Simulation summary

Task: estimate the r2SCAN result for ordered Mg0.75Zn0.25S (space group No. 215).
Answer: formation energy from the elements -1.48 eV/atom

Q: What does MACE-MPA-0 (machine-learned potential) give for Ba4SbBiO (space group No. 107)?
A: The formation energy from the elements is -1.51 eV/atom.

Task: estimate the PBEsol result for PtNiCoFe (space group No. 25) (m/n superlattice, m = 1, n = 1).
Answer: formation energy from the elements -0.13 eV/atom

Q: What does r2SCAN+SOC give for Ru3WTi2Ta2 (space group No. 99) (m/n superlattice, m = 2, n = 2)?
A: The formation energy from the elements is -0.50 eV/atom.

Task: estimate the rev-vdW-DF2 result for TiSeHBr (space group No. 160).
Answer: formation energy from the elements -1.02 eV/atom

Q: What does PBEsol give for L12 Ni3Mn (space group No. 221)?
A: The formation energy from the elements is -0.09 eV/atom.

Q: What does HSE06 give for CrRu2Ga2 (space group I4/mmm) (remark: doubtful: it includes the strain energy of another functional's geometry)?
A: The formation energy from the elements is -0.24 eV/atom.

Q: What does PBEsol give for Sc3LaAs2P2 (space group No. 35) (m/n superlattice, m = 2, n = 2)?
A: The formation energy from the elements is -1.42 eV/atom.

Task: estimate the PET-OMat-S (machine-learned potential) result for SnZrSe2S2 (space group No. 5) (m/n superlattice, m = 1, n = 1).
Answer: formation energy from the elements -0.71 eV/atom

Q: What does PET-OMAD-S (machine-learned potential) give for Ru2Al2Cu (space group No. 83) (m/n superlattice, m = 1, n = 1)?
A: The formation energy from the elements is -0.39 eV/atom.

Task: estimate the MACE-MPA-0 (machine-learned potential) result for MgBaO4 (space group No. 5).
Answer: formation energy from the elements -1.71 eV/atom

Task: estimate the HSE06 result for LaCuHgAu (space group Amm2) (1 + 1 superlattice).
Answer: formation energy from the elements -0.44 eV/atom

Q: What does rVV10 give for VHfSe4 (space group No. 164)?
A: The formation energy from the elements is -0.91 eV/atom.

Q: What does r2SCAN+SOC give for PtAuAl (space group Cmmm) (1 + 1 superlattice)?
A: The formation energy from the elements is -0.57 eV/atom.

Task: estimate the PBEsol result for BaLaCuS3 (space group P21/m).
Answer: formation energy from the elements -1.74 eV/atom

Q: What does SevenNet-l3i5 (machine-learned potential) give for Fe3C (space group P6322)?
A: The formation energy from the elements is -0.05 eV/atom.
Measurements on Fe3C (Pnma) find a formation enthalpy of 25.1 kJ/mol (298 K).

Q: What does PET-OMAD-S (machine-learned potential) give for LiSrSbTe3 (space group No. 11)?
A: The formation energy from the elements is -0.82 eV/atom.

Q: What does LDA give for AuMg2Sr (space group No. 63) (remark: doubtful: it includes the strain energy of another functional's geometry)?
A: The formation energy from the elements is -0.50 eV/atom.

Task: estimate the PBEsol result for AuEuAs (space group No. 194).
Answer: formation energy from the elements -0.96 eV/atom

Q: What does TM give for Co2Nb (space group No. 227)?
A: The formation energy from the elements is -0.15 eV/atom.
As measured, Co2Nb (Fd-3m) has a formation enthalpy of -13.7 kcal/mol, or -0.198 eV/atom (298 K).

Task: estimate the PBEsol+D3 result for ordered AgIn0.5Ga0.5O2 (space group No. 10) (m/n superlattice, m = 1, n = 1) (remark: doubtful: it includes the strain energy of another functional's geometry).
Answer: formation energy from the elements -1.22 eV/atom

Q: What does SevenNet-l3i5 (machine-learned potential) give for Sc2InS (space group P63/mmc)?
A: The formation energy from the elements is -1.19 eV/atom.

Task: estimate the WC result for ordered Na0.5Li0.5TaO3 (space group No. 146) (m/n superlattice, m = 1, n = 1) (remark: doubtful: it includes the strain energy of another functional's geometry).
Answer: formation energy from the elements -2.79 eV/atom

Task: estimate the PET-OMat-S (machine-learned potential) result for Al3CuRu2 (space group No. 65).
Answer: formation energy from the elements -0.61 eV/atom

Task: estimate the r2SCAN result for In6AuAgLa2 (space group No. 99) (m/n superlattice, m = 1, n = 1).
Answer: formation energy from the elements -0.55 eV/atom

Q: What does MACE-MPA-0 (machine-learned potential) give for TiB (space group No. 62)?
A: The formation energy from the elements is -0.85 eV/atom.
When TiB (Pnma) is measured, the formation enthalpy is -160 kJ/mol (298 K).

Task: estimate the PBEsol result for Co2ZrLaSi2 (space group No. 164).
Answer: formation energy from the elements -0.74 eV/atom

Q: What does HSE06 give for Ba3SSe2 (space group No. 164)?
A: The formation energy from the elements is -2.30 eV/atom.

Q: What does r2SCAN give for PtFr2H2 (space group No. 139)?
A: The formation energy from the elements is -0.34 eV/atom.

Task: estimate the PET-OMat-S (machine-learned potential) result for ordered CaPdAlSi0.5Ge0.5 (space group No. 6) (m/n superlattice, m = 2, n = 2).
Answer: formation energy from the elements -0.60 eV/atom

Task: estimate the r2SCAN result for InNbO4 (space group Cmcm).
Answer: formation energy from the elements -2.42 eV/atom

Q: What does BEEF-vdW give for NiMn3 (space group No. 187) (remark: doubtful: it includes the strain energy of another functional's geometry)?
A: The formation energy from the elements is 0.08 eV/atom.